First-principles data

wurtzite GaN, Ga–In complex (Ga_i–In_Ga), ground-state structure at each charge state q by HSE06 (remark: not checked against measurements) -> transition level above the valence band top at a hydrostatic volume change of -1.5% (+3/+1) 2.110 eV, transition level above the valence band top at a hydrostatic volume change of +1.5% (+3/+1) 2.020 eV, transition level above the valence band top at -2% biaxial strain in the (001) plane (+3/+1) 1.827 eV, transition level above the valence band top at +2% biaxial strain in the (001) plane (+3/+1) 2.106 eV, transition level above the valence band top at -1% strain under uniaxial stress along [100] in the most favourable orientation (+3/+1) 1.979 eV, transition level above the valence band top at +1% strain under uniaxial stress along [100] in the most favourable orientation (+3/+1) 2.047 eV
diamond cubic Si (#227), Cr–Au complex (Cr_i–Au_Si), ground-state structure at each charge state q by HSE06 (remark: the spin is unsure) -> transition level above the valence band top at a hydrostatic volume change of -1.5% (+1/0) 0.240 eV, transition level above the valence band top at a hydrostatic volume change of +1.5% (+1/0) 0.256 eV, transition level above the valence band top at -2% biaxial strain in the (001) plane in the most favourable orientation (+1/0) 0.131 eV, transition level above the valence band top at +2% biaxial strain in the (001) plane in the most favourable orientation (+1/0) 0.097 eV, transition level above the valence band top at -1% strain under uniaxial stress along [110] in the most favourable orientation (+1/0) 0.149 eV, transition level above the valence band top at +1% strain under uniaxial stress along [110] in the most favourable orientation (+1/0) 0.192 eV
4H-SiC (#186), vacancy–P complex (Vac_Si–P_Si), ground-state structure at each charge state q by HSE06 (remark: not checked against measurements) -> transition level above the valence band top at a hydrostatic volume change of -1.5% (-1/-2) 2.380 eV, transition level above the valence band top at a hydrostatic volume change of +1.5% (-1/-2) 2.333 eV, transition level above the valence band top at -2% biaxial strain in the (001) plane (-1/-2) 2.315 eV, transition level above the valence band top at +2% biaxial strain in the (001) plane (-1/-2) 2.229 eV, transition level above the valence band top at -1% strain under uniaxial stress along [100] in the most favourable orientation (-1/-2) 2.288 eV, transition level above the valence band top at +1% strain under uniaxial stress along [100] in the most favourable orientation (-1/-2) 2.299 eV
ordered Hf0.5Zr0.5O2 (#7), vacancy–Sc complex (Vac_O–Sc_Hf), ordered alloy, lowest-energy configuration for each charge state by HSE06 (remark: the supercell may bias an open shell's anisotropy; not checked against measurements) -> transition level above the valence band top at a hydrostatic volume change of -1.5% (+1/0) 4.062 eV, transition level above the valence band top at a hydrostatic volume change of +1.5% (+1/0) 4.101 eV, transition level above the valence band top at -2% biaxial strain in the (001) plane (+1/0) 4.080 eV, transition level above the valence band top at +2% biaxial strain in the (001) plane (+1/0) 4.092 eV, transition level above the valence band top at -1% strain under uniaxial stress along [100] (+1/0) 4.067 eV, transition level above the valence band top at +1% strain under uniaxial stress along [100] (+1/0) 4.096 eV
CuAu-type In0.5Ga0.5As, vacancy–S complex (Vac_Ga–S_As), ordered alloy, lowest-energy configuration for each charge state by HSE06 (remark: not checked against measurements) -> transition level above the valence band top at a hydrostatic volume change of -1.5% (0/-1) 0.035 eV, transition level above the valence band top at a hydrostatic volume change of +1.5% (0/-1) 0.108 eV, transition level above the valence band top at +2% biaxial strain in the (001) plane (0/-1) 0.148 eV, transition level above the valence band top at -1% strain under uniaxial stress along [100] of the tetragonal cell in the most favourable orientation (0/-1) 0.022 eV, transition level above the valence band top at +1% strain under uniaxial stress along [100] of the tetragonal cell in the most favourable orientation (0/-1) 0.071 eV
wurtzite BeO (P63mc), vacancy of Be next to a vacancy of Be, in its lowest form at each charge by HSE06 (remark: the spin is unsure; not checked against measurements) -> transition level above the valence band top at a hydrostatic volume change of -1.5% (0/-1) 1.830 eV, transition level above the valence band top at a hydrostatic volume change of +1.5% (0/-1) 1.817 eV, transition level above the valence band top at -2% biaxial strain in the (001) plane (0/-1) 1.884 eV, transition level above the valence band top at +2% biaxial strain in the (001) plane (0/-1) 1.679 eV, transition level above the valence band top at -1% strain under uniaxial stress along [100] in the most favourable orientation (0/-1) 1.893 eV, transition level above the valence band top at +1% strain under uniaxial stress along [100] in the most favourable orientation (0/-1) 1.826 eV
zinc-blende ZnS, S antisite on the Zn site (S_Zn), ground-state structure at each charge state q by HSE06 (remark: not checked against measurements) -> transition level above the valence band top at a hydrostatic volume change of -1.5% (0/-1) 1.996 eV, transition level above the valence band top at a hydrostatic volume change of +1.5% (0/-1) 1.983 eV, transition level above the valence band top at -2% biaxial strain in the (001) plane in the most favourable orientation (0/-1) 2.033 eV, transition level above the valence band top at +2% biaxial strain in the (001) plane in the most favourable orientation (0/-1) 1.919 eV, transition level above the valence band top at -1% strain under uniaxial stress along [110] in the most favourable orientation (0/-1) 2.004 eV, transition level above the valence band top at +1% strain under uniaxial stress along [110] in the most favourable orientation (0/-1) 1.953 eV
monoclinic HfO2 (#14), H–Y complex (H_i–Y_Hf), ground-state structure at each charge state q by HSE06 (remark: the pair may not be bound; not checked against measurements) -> transition level above the valence band top at a hydrostatic volume change of -1.5% (0/-2) 4.340 eV, transition level above the valence band top at a hydrostatic volume change of +1.5% (0/-2) 4.281 eV, transition level above the valence band top at -2% biaxial strain in the (001) plane (0/-2) 4.362 eV, transition level above the valence band top at +2% biaxial strain in the (001) plane (0/-2) 4.257 eV, transition level above the valence band top at -1% strain under uniaxial stress along [100] (0/-2) 4.341 eV, transition level above the valence band top at +1% strain under uniaxial stress along [100] (0/-2) 4.257 eV
rhombohedral LaAlO3 (R-3c), Sc on Al's site, in its lowest form at each charge by HSE06 (remark: rough, as the host's stress is far from linear; the supercell may bias an open shell's anisotropy; not checked against measurements) -> transition level above the valence band top at a hydrostatic volume change of -1.5% (+1/0) 0.098 eV, transition level above the valence band top at a hydrostatic volume change of +1.5% (+1/0) 0.127 eV, transition level above the valence band top at +2% biaxial strain in the (001) plane (+1/0) 0.131 eV, transition level above the valence band top at -1% strain under uniaxial stress along [100] in the most favourable orientation (+1/0) 0.014 eV, transition level above the valence band top at +1% strain under uniaxial stress along [100] in the most favourable orientation (+1/0) 0.089 eV
zinc-blende InP (F-43m), Ta on In's site, in its lowest form at each charge by HSE06 -> transition level above the valence band top at a hydrostatic volume change of -1.5% (+1/0) 0.928 eV, transition level above the valence band top at a hydrostatic volume change of +1.5% (+1/0) 0.946 eV, transition level above the valence band top at -2% biaxial strain in the (001) plane in the most favourable orientation (+1/0) 0.885 eV, transition level above the valence band top at +2% biaxial strain in the (001) plane in the most favourable orientation (+1/0) 0.848 eV, transition level above the valence band top at -1% strain under uniaxial stress along [110] in the most favourable orientation (+1/0) 0.891 eV, transition level above the valence band top at +1% strain under uniaxial stress along [110] in the most favourable orientation (+1/0) 0.913 eV
diamond-cubic Ge (#227), N–Ga complex (N_Ge–Ga_Ge), ground-state structure at each charge state q by HSE06 -> transition level above the valence band top at a hydrostatic volume change of -1.5% (0/-1) 0.566 eV, transition level above the valence band top at a hydrostatic volume change of +1.5% (0/-1) 0.510 eV, transition level above the valence band top at -2% biaxial strain in the (001) plane in the most favourable orientation (0/-1) 0.472 eV, transition level above the valence band top at +2% biaxial strain in the (001) plane in the most favourable orientation (0/-1) 0.301 eV, transition level above the valence band top at -1% strain under uniaxial stress along [110] in the most favourable orientation (0/-1) 0.472 eV, transition level above the valence band top at +1% strain under uniaxial stress along [110] in the most favourable orientation (0/-1) 0.471 eV
α-Al2O3 (#167), Ca–C complex (Ca_Al–C_Al), ground-state structure at each charge state q by HSE06 (remark: the supercell may bias an open shell's anisotropy; not checked against measurements) -> transition level above the valence band top at a hydrostatic volume change of -1.5% (-1/-2) 5.448 eV, transition level above the valence band top at a hydrostatic volume change of +1.5% (-1/-2) 5.333 eV, transition level above the valence band top at +2% biaxial strain in the (001) plane (-1/-2) 5.086 eV, transition level above the valence band top at -1% strain under uniaxial stress along [100] in the most favourable orientation (-1/-2) 5.366 eV, transition level above the valence band top at +1% strain under uniaxial stress along [100] in the most favourable orientation (-1/-2) 5.317 eV
monoclinic Ga2O3, Ir replacing Ga (Ir_Ga), ground-state structure at each charge state q by HSE06 (remark: the supercell may bias an open shell's anisotropy; not checked against measurements) -> transition level above the valence band top at a hydrostatic volume change of -1.5% (+1/0) 2.329 eV, transition level above the valence band top at a hydrostatic volume change of +1.5% (+1/0) 2.298 eV, transition level above the valence band top at -2% biaxial strain in the (001) plane (+1/0) 2.365 eV, transition level above the valence band top at +2% biaxial strain in the (001) plane (+1/0) 2.166 eV, transition level above the valence band top at -1% strain under uniaxial stress along [100] (+1/0) 2.332 eV, transition level above the valence band top at +1% strain under uniaxial stress along [100] (+1/0) 2.294 eV
monoclinic ZrO2, H–Nb complex (H_i–Nb_Zr), ground-state structure at each charge state q by HSE06 (remark: the supercell may bias an open shell's anisotropy; not checked against measurements) -> transition level above the valence band top at a hydrostatic volume change of -1.5% (0/-1) 4.296 eV, transition level above the valence band top at a hydrostatic volume change of +1.5% (0/-1) 4.199 eV, transition level above the valence band top at -2% biaxial strain in the (001) plane (0/-1) 4.439 eV, transition level above the valence band top at +2% biaxial strain in the (001) plane (0/-1) 4.087 eV, transition level above the valence band top at -1% strain under uniaxial stress along [100] (0/-1) 4.299 eV, transition level above the valence band top at +1% strain under uniaxial stress along [100] (0/-1) 4.174 eV
CaF2 (Fm-3m), Y on Ca's site next to a vacancy of F, in its lowest form at each charge by HSE06 (remark: the supercell may bias an open shell's anisotropy; not checked against measurements) -> transition level above the valence band top at a hydrostatic volume change of -1.5% (0/-1) 9.148 eV, transition level above the valence band top at a hydrostatic volume change of +1.5% (0/-1) 9.044 eV, transition level above the valence band top at -2% biaxial strain in the (001) plane in the most favourable orientation (0/-1) 9.123 eV, transition level above the valence band top at +2% biaxial strain in the (001) plane in the most favourable orientation (0/-1) 8.870 eV, transition level above the valence band top at -1% strain under uniaxial stress along [110] in the most favourable orientation (0/-1) 9.101 eV, transition level above the valence band top at +1% strain under uniaxial stress along [110] in the most favourable orientation (0/-1) 9.069 eV
C-type Sc2O3, Zr–Al complex (Zr_Sc–Al_Sc), ground-state structure at each charge state q by HSE06 (remark: the supercell may bias an open shell's anisotropy; its two charges lie on unlike sites or axes; not checked against measurements) -> transition level above the valence band top at a hydrostatic volume change of -1.5% (+1/0) 5.123 eV, transition level above the valence band top at a hydrostatic volume change of +1.5% (+1/0) 5.073 eV, transition level above the valence band top at -2% biaxial strain in the (001) plane in the most favourable orientation (+1/0) 5.062 eV, transition level above the valence band top at +2% biaxial strain in the (001) plane in the most favourable orientation (+1/0) 4.963 eV, transition level above the valence band top at -1% strain under uniaxial stress along [110] in the most favourable orientation (+1/0) 5.086 eV, transition level above the valence band top at +1% strain under uniaxial stress along [110] in the most favourable orientation (+1/0) 5.068 eV
alpha-quartz SiO2 (P3221), Ge on Si's site next to interstitial F, in its lowest form at each charge by HSE06 (remark: the supercell may bias an open shell's anisotropy; not checked against measurements) -> transition level above the valence band top at a hydrostatic volume change of -1.5% (0/-1) 1.765 eV, transition level above the valence band top at a hydrostatic volume change of +1.5% (0/-1) 1.695 eV, transition level above the valence band top at -2% biaxial strain in the (001) plane (0/-1) 1.945 eV, transition level above the valence band top at -1% strain under uniaxial stress along [100] in the most favourable orientation (0/-1) 1.763 eV, transition level above the valence band top at +1% strain under uniaxial stress along [100] in the most favourable orientation (0/-1) 1.663 eV